Calculated properties

r2SCAN+rVV10 run on Bi5O7F in P-1 finished: Bi–O nearest-neighbor distance = 2.09 Å, Bi–F nearest-neighbor distance = 2.52 Å
r²SCAN run on lanthanum europium cobalt hydride (LaEuCoH6) in F-43m, cubic finished: Co–H nearest-neighbor distance = 1.69 Å, Eu–H nearest-neighbor distance = 2.58 Å, La–H nearest-neighbor distance = 2.58 Å
r2SCAN+rVV10 run on rubidium lithium promethium selenide (RbLiPm2Se4) in Cmcm, orthorhombic finished: Li–Se nearest-neighbor distance = 2.49 Å, Pm–Se nearest-neighbor distance = 2.91 Å, Rb–Se nearest-neighbor distance = 3.38 Å
r²SCAN run on Ni8BP2 in C2/m, monoclinic finished: Ni–B nearest-neighbor distance = 2.11 Å, Ni–P nearest-neighbor distance = 2.13 Å
r²SCAN run on intermetallic Hf2Sn in Cmmm, orthorhombic finished: Hf–Sn nearest-neighbor distance = 3.00 Å, minimum Hf–Hf interatomic distance = 3.02 Å
r²SCAN run on Ba5Mo2N7 in P-1 finished: Mo–N nearest-neighbor distance = 1.83 Å, Ba–N nearest-neighbor distance = 2.72 Å
r2SCAN+rVV10 run on C3H6N8O3 in P2_1/c, monoclinic finished: H–O nearest-neighbor distance = 1.00 Å, H–N nearest-neighbor distance = 1.01 Å, O–N nearest-neighbor distance = 1.29 Å, C–N nearest-neighbor distance = 1.31 Å, minimum N–N interatomic distance = 1.31 Å
r²SCAN run on RbMo2PoO8 in C2/c, monoclinic finished: Mo–O nearest-neighbor distance = 1.73 Å, Po–O nearest-neighbor distance = 2.17 Å, Rb–O nearest-neighbor distance = 2.81 Å
r²SCAN run on intermetallic NbPd5Ag2 in I4/mmm, tetragonal finished: Nb–Pd nearest-neighbor distance = 2.73 Å, minimum Pd–Pd interatomic distance = 2.73 Å, minimum Ag–Ag interatomic distance = 2.83 Å
r²SCAN run on CaCoRuSi2 in I-4m2 finished: Co–Si nearest-neighbor distance = 2.31 Å, Ru–Si nearest-neighbor distance = 2.31 Å, Ca–Si nearest-neighbor distance = 3.14 Å
r²SCAN run on intermetallic Pd5Au5In2 in C2/m, monoclinic finished: Pd–In nearest-neighbor distance = 2.80 Å, Pd–Au nearest-neighbor distance = 2.83 Å
r²SCAN run on intermetallic CuAg7 in R-3m, rhombohedral finished: Cu–Ag nearest-neighbor distance = 2.67 Å, minimum Ag–Ag interatomic distance = 2.88 Å
r²SCAN run on barium nickel cobalt sulfide (Ba4Ni3CoS8) in Amm2, orthorhombic finished: Co–S nearest-neighbor distance = 2.27 Å, Ni–S nearest-neighbor distance = 2.30 Å, Ba–S nearest-neighbor distance = 3.13 Å
r²SCAN run on Pd6GaAl5 in Immm finished: Pd–Al nearest-neighbor distance = 2.62 Å, Pd–Ga nearest-neighbor distance = 2.65 Å
r²SCAN run on ScCoIr2B2 in Cmmm finished: Co–B nearest-neighbor distance = 2.00 Å, Ir–B nearest-neighbor distance = 2.19 Å, minimum Sc–Sc interatomic distance = 2.97 Å
r2SCAN+rVV10 run on BaReCl6 in R-3 finished: Re–Cl nearest-neighbor distance = 2.36 Å, Ba–Cl nearest-neighbor distance = 3.12 Å
r²SCAN run on intermetallic MgCu4Zn in F-43m, cubic finished: minimum Cu–Cu interatomic distance = 2.42 Å, Cu–Zn nearest-neighbor distance = 2.84 Å, Mg–Cu nearest-neighbor distance = 2.84 Å
r2SCAN+rVV10 run on C16H28Cu4I4N4O2S2 in P-1, triclinic finished: H–C nearest-neighbor distance = 1.09 Å, N–C nearest-neighbor distance = 1.15 Å, C–O nearest-neighbor distance = 1.23 Å, C–S nearest-neighbor distance = 1.80 Å, N–Cu nearest-neighbor distance = 1.94 Å, Cu–S nearest-neighbor distance = 2.28 Å
r²SCAN run on lanthanum cobalt boride (La3Co7B2) in C2/m, monoclinic finished: Co–B nearest-neighbor distance = 2.04 Å, minimum Co–Co interatomic distance = 2.48 Å, La–Co nearest-neighbor distance = 2.91 Å
r²SCAN run on RbMo3S3 in P63/m finished: Mo–S nearest-neighbor distance = 2.49 Å, Rb–S nearest-neighbor distance = 3.51 Å
r²SCAN run on ZnIn2GeO6 in R3, rhombohedral finished: Ge–O nearest-neighbor distance = 1.87 Å, Zn–O nearest-neighbor distance = 1.99 Å, In–O nearest-neighbor distance = 2.11 Å
r²SCAN run on Y3Mg2Pd3 in P63/mcm finished: Y–Pd nearest-neighbor distance = 2.82 Å, minimum Mg–Mg interatomic distance = 2.90 Å
r²SCAN run on yttrium magnesium nitride (Y3MgN) in Cmmm, orthorhombic finished: Y–N nearest-neighbor distance = 2.41 Å, minimum Mg–Mg interatomic distance = 3.29 Å
r²SCAN run on zirconium rhodium silicide (ZrRhSi3) in Cmmm, orthorhombic finished: Rh–Si nearest-neighbor distance = 2.27 Å, Zr–Si nearest-neighbor distance = 2.92 Å